We ran HSE06 on Ba$_{3}$SrAsSbBr$_{2}$ (space group Pm, No. 6) and found that its theoretical electronic band gap is 1.58 eV.

When Ga$_{4}$Al$_{3}$N$_{5}$AsP (space group Cm, No. 8) is calculated with LDA (remark: doubtful: it includes the strain energy of another functional's geometry), the Ga$_{4}$Al$_{3}$N$_{5}$P$_{2}$–Ga$_{4}$Al$_{3}$N$_{5}$As$_{2}$ mixing energy (Cm endmembers as reference) is 1.726 meV atom⁻¹.

When Sr$_{3}$ZnN$_{2}$O (space group P4/mmm, No. 123) is calculated with TM, the mean atomic volume is 18.4 A^3/atom.

We ran HSE06 on NbPt2SSe5 (space group P3m1) and found that its electronic DOS in a window of about ±0.2 eV centered on the Fermi energy is 0.164 states/eV per atom.

We ran optB88-vdW on IrRu5CrTi (space group Amm2) (under 16 GPa) and found that its electronic DOS in a window of about ±0.2 eV centered on the Fermi energy is 1.024 states/eV per atom.

We ran PBEsol on indium vanadate (InVO$_{4}$) (space group I4$_{1}$/a, No. 88) and found that its highest phonon frequency at q = 0 for the cell used in the calculation is 813.5 cm⁻¹.

We ran LDA on ordered Mg$_{0.2}$Zn$_{0.8}$Se (space group I$\bar{4}$, No. 82) and found that its bulk modulus is 72 GPa.

When PdMn8 (space group I4/mmm) (on the lattice of PdNi8) is calculated with HISS, the electronic DOS in a window of about ±0.2 eV centered on the Fermi energy is 0.565 states/eV per atom.

When ordered PbGeS$_{0.5}$Te$_{1.5}$ (space group R3m, No. 160) is calculated with LC-ωPBE, the theoretical lowest direct band-gap energy E$_{dir}$ is 4.693 eV.

When Pb4S3Se (space group C2/m) is calculated with PBEsol (remark: doubtful), the hole effective mass m$_{h}$* harmonically averaged over directions is 0.116 m_0.

We ran PBEsol on KGaTe2 (space group I-42d) and found that its ΔE$_{f}$ is -0.63 eV/atom.

When Nb2Mo2CN3 (space group Pm) is calculated with SevenNet-l3i5 (machine-learned potential), the mean atomic volume is 10.9 A^3/atom.

When ordered Hf$_{0.25}$Zr$_{0.75}$Ta$_{0.5}$Nb$_{0.5}$Ge (space group C2, No. 5) is calculated with PBEsol, the ΔE$_{f}$ is -0.72 eV/atom.

When GaAl$_{5}$N$_{5}$Sb (space group R3, No. 146) is calculated with SG4 (remark: without LO-TO splitting), the highest Γ-point phonon frequency is 689 cm⁻¹.

We ran HSE06 on BaSrCdMoO6 (space group F-43m) (remark: doubtful) and found that its hole effective mass m$_{h}$* harmonically averaged over directions is 0.657 m_0.

We ran PBEsol on ScHf$_{3}$Ti$_{2}$ (space group P$\bar{6}$2m, No. 189) and found that its ΔE$_{f}$ is 0.03 eV/atom.

When Nb4VRu (space group P4/mmm) is calculated with r2SCAN, the ρλ figure of merit for c-axis transport is 13.05 10⁻¹⁶ Ω m².

When Sr$_{2}$Cu$_{2}$HgO$_{2}$Se$_{2}$ (space group I4/mmm, No. 139) is calculated with rMS-RPBEl, the ΔE$_{f}$ is -1.00 eV/atom.

We ran HSE06 on tungsten (W) ([110] axis strained uniaxially by +1.5%) and found that its electronic DOS in a window of about ±0.2 eV centered on the Fermi energy is 0.301 states/eV per atom and its Fermi-surface average of v$_{F}$ is 9.930 10⁵ m/s.

When AlCoMoNi (space group Pmmm, No. 47) is calculated with PBEsol, the bulk modulus is 202 GPa.

We ran HISS on CuPt3Cd8 (space group Pm-3m) and found that its electronic DOS in a window of about ±0.4 eV centered on the Fermi energy is 0.322 states/eV per atom, its highest phonon frequency at q = 0 for the cell used in the calculation is 154.7 cm⁻¹ and its PtCd$_{2}$–CuCd$_{2}$ mixing energy (Fm$\bar{3}$m endmembers as reference) is 5.061 meV atom⁻¹.

When Ga$_{2}$NAs (space group P$\bar{4}$m2, No. 115) is calculated with HSE06, the theoretical electronic band gap is 0.64 eV.

We ran LDA on InAl$_{2}$NP$_{2}$ (space group Imm2, No. 44) (biaxially strained by +1.5% in the (001) plane) and found that its E(ε) − E(0) is 3.048 meV atom⁻¹ and its average in-plane normal stress (+ tensile, − compressive) is 1.849 GPa.

We ran PBEsol on ScSi$_{2}$NbO$_{8}$ (space group I$\bar{4}$m2, No. 119) and found that its average electron effective mass is 1.87 m_0.

When ordered K$_{0.5}$Na$_{1.5}$PtH$_{2}$ (space group P$\bar{4}$m2, No. 115) is calculated with PBEsol, the C33 is 26.20 GPa, the C44 is 5.04 GPa, the Voigt-Reuss-Hill Poisson ratio ν$_{VRH}$ is 0.325, the longitudinal wave speed c$_{L}$ in a polycrystal is 2.667 km/s, the aggregate shear-wave velocity V$_{S}$ is 1.359 km/s and the Debye temperature from elastic constants is 171.9 K.

We ran rMS-RPBEl on Sr$_{5}$EuMg$_{2}$Ag$_{4}$ (space group I4/mmm, No. 139) and found that its magnetic moment is 0.63 μ_B/atom.

We ran PBEsol on Ag$_{3}$Cu (space group I4/mmm, No. 139) (remark: without LO-TO splitting) and found that its highest Γ-point phonon frequency is 192 cm⁻¹.

We ran PET-MAD-S 1.6 (machine-learned potential) on Nb2GaAl3 (space group R-3m) and found that its G$_{H}$ is 93.01 GPa, its Hill-averaged Young's modulus is 229.2 GPa, its C11 is 269.1 GPa, its C12 is 76.52 GPa, its C13 is 81.83 GPa and its C33 is 265.3 GPa.

We ran r2SCAN+rVV10 on Ba$_{2}$AgSbO$_{6}$ (space group I4/m, No. 87) (remark: doubtful) and found that its hole effective mass m$_{h}$* harmonically averaged over directions is 2.012 m_0.

When TiNb2Mo3 (space group Cmm2) is calculated with HSE06 (remark: without LO-TO splitting), the highest Γ-point phonon frequency is 256 cm⁻¹.

We ran PBEsol+D3(BJ) on H$_{5}$NCl$_{2}$ (space group Imm2, No. 44) (remark: without LO-TO splitting) and found that its highest Γ-point phonon frequency is 3187 cm⁻¹.

We ran PBEsol on LiGaC (space group F$\bar{4}$3m, No. 216) and found that its ΔE$_{f}$ is 0.10 eV/atom.